Within PBE, Pt4As7Sb (R3) (remark: doubtful: it includes the strain energy of another functional's geometry) is found to have a formation energy from the elements of -0.46 eV per atom.
SnNb₂CGe₂ (I4̄m2, #119) was studied in PBE (remark: doubtful: it includes the strain energy of another functional's geometry), where its formation energy from the elements equals 0.25 eV per atom.
Ge7C (Cm) was studied in r2SCAN (remark: doubtful: it includes the strain energy of another functional's geometry), where its formation energy from the elements equals 0.28 eV per atom.
Within PET-OMat-S (machine-learned potential), Heusler TmAu₂In is found to have a formation energy from the elements of -0.70 eV per atom.
Within r2SCAN, W₂NbAl₉ (P1̄, #2) is found to have a formation energy from the elements of -0.27 eV per atom.
Within PBEsol, Cu2HgBr4 (I-42m) is found to have a formation energy from the elements of -0.45 eV per atom.
Within SevenNet-l3i5+D3(BJ) (machine-learned potential), PI₃ (P6₃, #173) is found to have a formation energy from the elements of -0.36 eV per atom. In experiments on PI3 (P63), the formation enthalpy is -10.9 kcal/mol (hexagonal, 298 K).
Within MACE-MPA-0 (machine-learned potential), ThIrIn (P6̄2m, #189) is found to have a formation energy from the elements of -0.76 eV per atom.
roaldite (Fe₄N) was studied in revTPSS (remark: doubtful: it includes the strain energy of another functional's geometry), where its formation energy from the elements equals 0.01 eV per atom. Experimentally, it has a formation enthalpy of -2.6 kcal/mol (298 K).
Within LDA, Mg₂SnSe₃ (P3̄m1, #164) is found to have a formation energy from the elements of -0.97 eV per atom.
Within PBEsol+D3, ordered CdTe₀.₂₅Se₀.₇₅ (P4̄3m, #215) is found to have a formation energy from the elements of -0.45 eV per atom.
Pd2PSb2Cl (P21) was studied in PET-OMat-S (machine-learned potential), where its formation energy from the elements equals -0.37 eV per atom.
GeTaCSn (P3m1, #156) was studied in LAK (remark: doubtful: it includes the strain energy of another functional's geometry), where its formation energy from the elements equals 0.82 eV per atom.
AgHfS2 (R3m) was studied in revPBE, where its formation energy from the elements equals -0.85 eV per atom.
Within PBEsol, K4ZnAs2 (C2221) is found to have a formation energy from the elements of -0.41 eV per atom.
Within PET-MAD-S 1.6 (machine-learned potential), Ge2Sb2Te5 (P-1) (P-1 order with 61% unlike pairs) is found to have a formation energy from the elements of -0.05 eV per atom. In the lab, Ge2Sb2Te5 (layered tetradymite-like, P-3m1) shows a formation enthalpy of -96.16 kJ/mol (298 K, silver-saturated, extrapolated from 455-505 K, EMF of galvanic cells).